DFT results

Formula  Space group  System  Functional  Remark  Result
BeCdSi2P4  I-4  -  DFT-HSE06  -  computed bandgap energy 2.06 eV
Sn2BeMgP4  I-4  -  r²SCANh  -  static dielectric constant 10.9
Rh2NpLi  Fm-3m  -  Meep, on r²SCAN  -  extinction ratio of the wire-grid polariser at a wavelength of 365 nm 33.1 dB; wire-grid transmittance T at λ = 365 nm 66 %
Ga2ZrO5  Pnma  -  DD-r²SCANH with spin-orbit coupling  -  DD-r²SCANH Eg(min. direct) − Eg(fundamental) 0.03 eV
BaSe2S  P2_1  temperature: 300  Boltzmann equation in r²SCAN+rVV10  -  lattice thermal conductivity (κxx + κyy + κzz)/3 at 300 K (r2SCAN, BTE) 1.63 W/(m K); smallest eigenvalue of the κL tensor at 300 K (r2SCAN-BTE) 1.62 W/(m K); lattice thermal conductivity anisotropy ratio κ_max/κ_min at 300 K (BTE, r2SCAN) 1.03; average phonon linewidth-to-frequency ratio at 300 K from the Boltzmann transport equation with r2SCAN 2.57 %; wave-like tunneling fraction of the lattice thermal conductivity at 300 K from the Boltzmann transport equation with r2SCAN 5.21 %
BeZn3S4  I-42m  -  HSE06+D3  -  volume 17.7 A^3/atom
YNiB4  I4/mmm  -  DFT-r2SCAN  -  magnetic moment per atom 0.00 μ_B/atom
(110)-oriented AuPrTe2 surface  Pbcm  -  r²SCAN+rVV10  -  surface energy 0.59 J m⁻²
Ti3ON  C2/m  -  DFT-r2SCAN  -  calculated density 5.16 g/cm^3; formation energy with respect to competing phases 52 meV atom⁻¹; atomization energy per atom 6.28 eV/atom; electronic density of states at the Fermi level N(EF) 0.59 per eV per atom
Pd2Zn  Pnma  -  DFT-r2SCAN  -  principal plasma energy ratio ħω_p,mid/ħω_p,max 0.99; integrated solar absorptance A_sol of an optically flat surface 35 %; visible light transmission (VLT) at 10 nm film thickness 24 %; −Re(ε)/Im(ε) at a wavelength of 532 nm 0.52; power reflection coefficient at 532 nm 62 %; 532 nm reflectivity contrast between light polarizations 3 points
(110)-oriented MoHfO4 surface  C2/m  -  DFT-PBEsol  -  surface energy 1.57 J m⁻²
Nb4AlC2  P63/mmc  -  DFT-r2SCAN  -  ΔEf -0.60 eV/atom
PdMnO4  I4_1md  -  DFT-r2SCAN  -  calculated density 6.32 g/cm^3; formation energy with respect to competing phases 29 meV atom⁻¹; atomization energy per atom 4.31 eV/atom
Sr(SCN)2  C2/c  -  DFT-PBEsol  -  magnetic moment per atom 0.00 μ_B/atom
Al4FeMn3  P4/mmm  -  DFT-r2SCAN  -  calculated density 5.01 g/cm^3; formation energy with respect to competing phases 14 meV atom⁻¹; atomization energy per atom 3.88 eV/atom; electronic density of states at the Fermi level N(EF) 0.49 per eV per atom
(001)-oriented SbTe5 surface  P2/m  -  r²SCAN+rVV10  -  surface energy 0.47 J m⁻²
PtCu2Y2Sr2BaO10  Cm  -  r²SCAN+U  -  mean free path at which the normalized cumulative κph reaches 0.5 at 300 K in r²SCAN+U BTE calculations 12.7 nm; 4-phonon to total scattering rate ratio τ_4ph⁻¹/τ_tot⁻¹ for heat-carrying modes (phonon BTE, r2SCAN+U, 300 K) 13.3 %; normalised phonon thermal conductivity κph/κph,bulk at grain size d = 50 nm and T = 300 K (r2SCAN+U) 74.9 %
NbCu2AgSe4  P-42m  -  DFT-HSE06  -  computed bandgap energy 2.15 eV
La4Ba3O9  R3  -  r²SCAN, for one domain at 0 K  -  magnitude of the longitudinal piezoelectric coefficient d33 along c 8.0 pC/N
CaRh2O4  Pnma  -  fully quasi-harmonic phonons in HSE06 (with r²SCAN's k-mesh correction)  -  full-QHA orientation-averaged linear expansion coefficient αL at 300 K with the HSE06 hybrid functional 6.9 10⁻⁶/K
CuMgAs  P4/nmm  -  DFT-r2SCAN  -  magnetic moment per atom 0.00 μ_B/atom
SnSr2Se4  Ama2  -  QSGW  -  smallest direct gap from quasiparticle self-consistent GW 3.84 eV
InNb2Ta  Cmmm  gap: HSE06  an index that was given by hand  with an index that was given by hand  mask ΔBF between two pitches 5.3 nm; film thickness required to reach an optical density of 3 at 193 nm 36 nm; contrast of the reticle's dense line/space pattern 94.7 %; film n at 193 nm 2.60
ordered Mg1.5Zn0.5Au  Cmmm  -  DFT-r2SCAN  -  calculated density 8.45 g/cm^3; formation energy with respect to competing phases 28 meV atom⁻¹; atomization energy per atom 2.69 eV/atom; electronic density of states at the Fermi level N(EF) 0.27 per eV per atom